formula, space group, system, method, remark, result
outward diffusion of P at the Al-terminated Al3Ta(110) surface, -, "1.4 P atoms/nm², from its most stable site 2.15 to 5 Å deep to that on the surface", r²SCAN+rVV10 on rescaled rev-vdW-DF2 geometries, "not checked against measurements; metastable, as a structure with a displaced host atom lies over 1 eV lower; the saddle leads to a state with a displaced host atom; not the effective barrier, as the route passes a lower minimum that would trap the atom", "saddle-point energy relative to the initial site, ZPE not included 0.42 eV"
monoclinic ZrO2(-111) hydroxylated to 4.5 bridged OH groups/nm², -, "Si atom (bonded to 3 H and N, and to 2 O of the surface) of intact adsorbed trisilylamine, coverage = 0.75/nm2", r²SCAN+rVV10, -, shortest Si–H bond length 1.51 Å; max. Si-H bond distance 1.64 Å; Si-N bond distance 1.92 Å; smallest r(Si–O) to a substrate atom 1.82 Å; maximum Si–O bond distance to the substrate 1.87 Å; height above the topmost non-hydrogen atom of the adsorbate-free surface 0.8 Å
free-standing (101) slab of tetragonal (P42/nmc) Hf0.5Zr0.5O2 with 6 cation layers, -, "indexed on a 3.6 × 3.6 × 5.2 Å cell, Hf and Zr in alternate planes, with 2 H2O taken up on each face, doped with 2 N for O and 1 O vacancy per 45 Å² cell, dopants in the outermost cation layer at the face with the higher vacuum level before doping", r²SCAN+rVV10, not checked against measurements; sensitive to the arrangement of H, "mean bond-vector displacement upon doping in cation plane 1, counted from the undoped film's higher-vacuum-level face 0.46 Å; mean bond-vector displacement upon doping in cation plane 2, counted from the undoped film's higher-vacuum-level face 0.19 Å; mean bond-vector displacement upon doping in cation plane 3, counted from the undoped film's higher-vacuum-level face 0.06 Å; mean bond-vector displacement upon doping in cation plane 4, counted from the undoped film's higher-vacuum-level face 0.02 Å; mean bond-vector displacement upon doping in cation plane 5, counted from the undoped film's higher-vacuum-level face 0.01 Å; mean bond-vector displacement upon doping in cation plane 6, counted from the undoped film's higher-vacuum-level face 0.00 Å"
single antimony adatom on 4H-SiC(0001) bearing one H on each top Si atom, -, -, transition-state theory on r²SCAN+rVV10, this method missed its lab check on barriers; it may desorb before it hops; it has partly or wholly broken a bond of the surface, jump rate per path along the easiest diffusion direction at 25 °C 1.5e-15 s⁻¹; jump rate per path along the easiest diffusion direction at 100 °C 7.7e-10 s⁻¹; jump rate per path along the easiest diffusion direction at 250 °C 0.0025 s⁻¹; jump rate per path along the easiest diffusion direction at 400 °C 10 s⁻¹
*HCHO → *HCO + *H on Ru(0001) predosed with chlorine to 5.9 atoms nm⁻², -, periodic surface cell of 1.02 square nanometres, RPBE//rev-vdW-DF2, not checked against measurements, reaction energy for separately adsorbed reactants and products -0.51 eV
β-Si3N4(0001) slab with 6.0 NH2 and 6.0 NH surface sites per nm², -, "reaction N-H* + Y(MeCp)3 → N-Y(MeCp)2* + MeCpH (first ligand exchange), computational cell spanning 1.50 nm^2", rev-vdW-DF2//r²SCAN+rVV10, r2SCAN+rVV10 missed its lab check on barriers, energy barrier relative to the adsorbed reactants 1.67 eV; transition state energy ETS referenced to the non-interacting reactants 0.74 eV; E(TS) − E(adsorbed products) 0.70 eV; effective barrier with desorption included (largest climb from any state to a later one along the reaction path) 1.67 eV
am-In2O3, -, "O atom (bonded to 4 In; 3.76 Å from the defect) at interstitial H (charge -1; as a hydroxyl; nearest metals In at 2.6 Å, In at 2.7 Å, In at 2.7 Å, In at 2.8 Å and In at 2.9 Å)", HSE06 on r²SCAN geometries, "such values missed their lab check; a learned potential made the glass; it may ionize in a larger cell; metals trap two of the electrons, and in HSE06 such forms are almost never as stable as charge +1; includes a lasting rearrangement of the glass", C_Q(¹⁷O) 2.92 MHz
Ca-Hf co-doped wurtzite AlN with 16.7% Ca and 16.7% Hf on the cation sites, -, "(0001) epitaxial film, biaxial strain of 0%, alloy modelled by one Al32Ca8Hf8N48 SQS, spatially uniform P reversal passing through hexagonal BN-like layers", r²SCAN+rVV10, this method missed its lab check; real films switch at far lower fields, "intrinsic coercive field from the maximum slope of the switching path, forward 27.7 MV/cm; homogeneous-switching coercive field from the path's steepest slope, backward 27.8 MV/cm"
gaseous InMe2(NiPr2), -, name: (diisopropylamido)dimethylindium, binary-encounter-Bethe (BEB) theory on G0W0 levels//ωB97X-D3(BJ), not checked against measurements, E(σ_max) for electron-impact ionization 72 eV
GeSe in non-crystalline form, -, "reaction Ge-Ge + HCl → Ge-Cl + H-Ge of one molecule with one Ge-Ge bond, scissile homonuclear Ge–Ge bond of 2.58 Å, picked for low TS energy, attacked Ge bound to 3 Se and 1 Ge, leaving Ge bound to 1 Se and 2 Ge at angles of 93° and 97° to the bond", rev-vdW-DF2 on r²SCAN+rVV10 geometries, not checked against measurements; a learned potential made the glass, insertion energy of the intact molecule from the gas phase to a site beside the bond in the empty glass 0.22 eV
"Si(100)-(2×1), with one OH and one H on each dimer, and every OH on the same side of the row, then modified (OH replaced by Cl: 0.8 per nm²)", -, "recoil ejection of SiCl from the surface, kick along the outward normal to the group SiCl as a whole, which has 3 Si-Si bonds to the surface and whose Si lies 2.10 Å below the highest atom, 1.18 nm² cell at 0 K", r²SCAN molecular dynamics, "this method missed its lab check on differences between elements' cohesive energies; a weaker kick sends it skimming sideways, and might free it in the end; the threshold for a recoil of one of its atoms alone could be quite different", recoil ejection threshold 9.83 eV; recoil threshold energy normalised by the frozen-atom removal energy 1.54
bare m-HfO2(-111) surface, -, "Hf atom (bonded to 4 I, and to 2 O of the surface) of intact adsorbed HfI4, coverage = 0.76/nm2", r²SCAN ΔSCF on r²SCAN+rVV10 geometries, "its lab check passed, but had no case like this; its calibration, in a metal, may not carry over; less sure for a transition metal in a compound", BE(Hf 4f7/2) relative to E_vac of the surface prior to adsorption (single-line experimental calibration) 21.87 eV
Rh, Fm-3m, cleavage on the (311) plane, r²SCAN, this method missed its lab check; r2SCAN probably overstates the clean faces' magnetism; leaves out plastic flow and lattice trapping, minimum Griffith mode-I fracture toughness over crack-front directions 1.53 MPa m^0.5; highest mode-I Griffith critical stress intensity KG among all crack-front directions 1.55 MPa m^0.5
SiO2(101) (α-cristobalite) with single silanols at 4.9 nm⁻², -, "one impact of a neutral 50 eV Ar atom, incident along the normal, aimed at a point 0.1 Å from the highest Si atom, on a line that passes 0.87 Å from O at the top and 1.68 Å from H 0.1 Å above the top, slab at 0 K, depths below the host's highest atom, negative above it", r²SCAN molecular dynamics, "one trajectory, not a mean", kinetic energy of the substrate at t = 0.8 fs 0.00 eV; kinetic energy of the substrate at t = 5 fs 0.00 eV; kinetic energy of the substrate at t = 9.2 fs 0.03 eV; kinetic energy of the substrate at t = 13.4 fs 1.24 eV; kinetic energy of the substrate at t = 19 fs 12.55 eV; kinetic energy of the substrate at t = 25.6 fs 20.41 eV
wurtzite AlN, P6_3mc, "pair made of calcium on the aluminum site and lithium on the aluminum site (Ca_Al–Li_Al), charge 0, spin 1/2, about C1 symmetry, nucleus: N with 4 Al at 1.88 to 1.90 Å, 3.49 Å from the atom with the most spin", PBEsol on HSE06 geometries, -, isotropic hyperfine parameter A_iso of ¹⁴N 4.77 MHz; dipolar hyperfine coupling T of ¹⁴N (A∥ = A_iso + 2T) 1.89 MHz; CQ(¹⁴N) 0.13 MHz; local spin population from Voronoi analysis 0.035 electrons
H/Si0.5Ge0.5(100)-(2×1) at a coverage of one H on each dimer atom, -, "etch step (*Si)SiH3 + *Ge-H → *Si-*Ge + SiH4(g) (SiH4 leaving, with a neighbour's H; once the site has reacted with 2 H2), on the Si atom starting with three Si–H bonds (1.48, 1.49, 1.49 Å) and one Si–Si bond (2.35 Å), rupture of the 2.35 Å bond, 1.22 nm² per cell", r²SCAN+rVV10, "its k-points omit Γ, so the gap may be too wide; may include the relief of strain in an etched pit; one random arrangement of the alloy", "highest occupied eigenvalue of the reacted slab, referenced to the vacuum level, with no gas-phase products present -5.05 eV; lowest unoccupied energy level of the slab relative to vacuum after the reaction step and removal of any gaseous product -3.91 eV"